Calculated properties

Task: estimate the PBEsol+DMFT result for NiCaO₂ in Pmmn (under 2 GPa pressure).
Answer: calculated band-gap energy 5.04 eV

Task: estimate the HSE06 hybrid DFT result for TaGaBa₂O₆ in Fm-3m.
Answer: calculated band-gap energy 5.54 eV

Q: What does HSE06 hybrid DFT give for Zn₃MgSTe₃ in R3m?
A: The calculated band-gap energy is 1.59 eV.

Q: What does BEEF-vdW give for WSn₄Se₁₀ in R3m?
A: The calculated band-gap energy is 0.00 eV.

Q: What does r2SCAN+rVV10 give for Ni₂Mo₅ in C2/m (under 3 GPa pressure)?
A: The calculated band-gap energy is 0.00 eV.

Q: What does vdW-DF-cx give for GaCu₃Te₄ in I-42m?
A: The calculated band-gap energy is 0.00 eV.

Q: What does HSEsol give for VCr₂CdO₆ in R3 (uniaxial strain ε = +1% along [11-20])?
A: The calculated band-gap energy is 2.18 eV.

Task: estimate the DFT (PBEsol) result for V₃NbGe₈ in Immm.
Answer: calculated band-gap energy 0.00 eV

Task: estimate the HSE06+D3(BJ) result for alpha-tetrathiafulvalene (C₆H₄S₄).
Answer: calculated band-gap energy 2.18 eV

Task: estimate the M11-L result for Cr₄BC in I422 (ε_biax = -0.8% in the (001) plane).
Answer: calculated band-gap energy 0.00 eV

Task: estimate the HSE06+D3 result for CdSbO2F in P21/m.
Answer: calculated band-gap energy 3.09 eV

Task: estimate the BEEF-vdW result for SnAu₂S₂Se in Cmc2₁ (remark: doubtful: it relaxed to a cell whose proportions differ from the given one's by over 8%).
Answer: calculated band-gap energy 1.43 eV